First-principles data

| Crystal | Case | Theory | Remark | (+1/0) charge transition level above the VBM of 4H-SiC [eV] | (+1/-1) charge transition level above the VBM of 4H-SiC [eV] | (0/-1) charge transition level above the VBM of 4H-SiC [eV] |
|---|---|---|---|---|---|---|
| N on C's site near the interface of nitrided SiO2 on the polar faces of 4H-SiC | interface 1, nitrided SiO2 against the Si face ((0001)) of 4H-SiC, 3.8 Å into the 4H-SiC | r2SCAN | one site in one model; one charge is only metastable; the same calculation in HSE06 missed its lab check | 2.91 | 2.79 | 2.67 |